Computed values

compound & space group & system & theory & computed electronic band gap [eV] & lab value \\
\hline
cubic MgSiO$_{3}$ perovskite & - & - & LDA & 2.4 & MgSiO3 (enstatite, Pbca): band gap = 8.8 eV (300 K, normal-incidence specular reflectance) \\
Ga$_{2}$BaSe$_{2}$Te$_{2}$ & No. 66 & - & HSE & 1.9 & - \\
yttrium indium copper oxide YInCu$_{2}$O$_{4}$ & No. 166 & 1 + 1 superlattice & HSEsol & 1.8 & - \\
intermetallic Rh$_{2}$In$_{2}$Sn & No. 164 & -1.5% biaxial strain in the (0001) plane & PBEsol+DMFT & 0.0 & - \\
GaAlBAs3 & P3m1 & -1.5% biaxial strain in the (0001) plane & GGA-PBEsol & 0.4 & - \\
tantalum zirconium vanadium nitride Ta$_{3}$ZrVN$_{5}$ & No. 156 & on the lattice of Ta3NbVN5 & HISS & 0.0 & - \\
ordered NaCl$_{0.5}$I$_{0.5}$ & No. 122 & - & DSH & 6.8 & - \\
magnesium cadmium zinc selenide Mg$_{3}$CdZn$_{2}$Se$_{6}$ & No. 156 & - & TPSSh & 2.1 & - \\
ordered Ba$_{0.5}$Sr$_{0.5}$SnN$_{2}$ & No. 82 & -0.5% uniaxial strain along [110] & DSH+SOC & 2.7 & - \\
intermetallic Ta$_{2}$WNb$_{3}$ & No. 38 & - & GGA-PBEsol & 0.0 & - \\
intermetallic TaRu$_{3}$In$_{2}$ & No. 123 & - & HSE & 0.0 & - \\
intermetallic WMoRu & No. 129 & - & HSE12s & 0.0 & - \\
CdTe & R3m & - & DSH & 1.8 & CdTe (zincblende, F-43m): band gap = 1.4 eV \\
ordered SnSe$_{1.5}$Te$_{0.5}$ & No. 156 & - & HSEsol & 0.0 & - \\
Zn$_{2}$CdSe$_{2}$S & No. 9 & - & HSE & 2.2 & - \\
yttrium scandium indium nitride YSc$_{3}$In$_{2}$N$_{6}$ & No. 156 & - & LDA & 0.4 & - \\